Computed values

According to DFT-LDA, Al<sub>2</sub>RuCu (No. 225) has a minimum optical phonon frequency ω<sub>min</sub> at the Γ point (imaginary modes negative) of 158.0 cm-1.
At the EAM (force field) level, PdNi<sub>2</sub>Al (No. 123) shows a minimum optical phonon frequency ω<sub>min</sub> at the Γ point (imaginary modes negative) of 126.9 cm-1.
According to PET-OMAD-S (machine-learned potential), Rh5Cd (P4/mmm) (+1.2% uniaxial strain along [110]) has a minimum optical phonon frequency ω<sub>min</sub> at the Γ point (imaginary modes negative) of 80.80 cm-1.
According to PET-OMAD-S+D3(BJ) (machine-learned potential), GaF (No. 74) has a minimum optical phonon frequency ω<sub>min</sub> at the Γ point (imaginary modes negative) of 62.16 cm-1.
According to GGA-PBEsol, Ca<sub>2</sub>La<sub>2</sub>Ag<sub>2</sub>SeS<sub>5</sub> (No. 8) has a minimum optical phonon frequency ω<sub>min</sub> at the Γ point (imaginary modes negative) of 33.04 cm-1.
According to r²SCAN, chalcopyrite ZnGeSb2 (I-42d) has a minimum optical phonon frequency ω<sub>min</sub> at the Γ point (imaginary modes negative) of 54.83 cm-1.
According to GGA-PBEsol, Y<sub>2</sub>Cu<sub>2</sub>GeSn (No. 187) has a minimum optical phonon frequency ω<sub>min</sub> at the Γ point (imaginary modes negative) of -81.97 cm-1.
According to PET-OMAD-S (machine-learned potential), HfMoN<sub>2</sub> (No. 51) has a minimum optical phonon frequency ω<sub>min</sub> at the Γ point (imaginary modes negative) of 125.5 cm-1.
At the rVV10 level, SnSeS<sub>4</sub> (No. 10) shows a minimum optical phonon frequency ω<sub>min</sub> at the Γ point (imaginary modes negative) of -47.84 cm-1.
According to HSEsol, Zr<sub>4</sub>CN (No. 65) (-1% biaxial strain in the (010) plane) has a minimum optical phonon frequency ω<sub>min</sub> at the Γ point (imaginary modes negative) of 73.99 cm-1.
At the MACE-MPA-0 (machine-learned potential) level, Hf<sub>3</sub>ZrCN<sub>3</sub> (No. 221) shows a minimum optical phonon frequency ω<sub>min</sub> at the Γ point (imaginary modes negative) of 128.2 cm-1.
At the GGA-PBEsol level, HfRu3B (Pm-3m) shows a minimum optical phonon frequency ω<sub>min</sub> at the Γ point (imaginary modes negative) of 133.6 cm-1.